Cd2OSe in I-42d, tetragonal, Se interstitial (Se_{i})
functional: HSE06
remark: further charges may be stable
trap level Et − Ev (+4/+2): 0.04 eV
trap depth Ec − Et (+4/+2): 0.79 eV
trap level Et − Ev (+2/0): 0.63 eV
trap depth Ec − Et (+2/0): 0.21 eV

BiSb3Te6 in R3m, rhombohedral, (0001) surface plane, top layer Te, then Sb, Te, Sb, Te, Te and Sb, from the bulk band edges
functional: HSE06
IP: 4.83 eV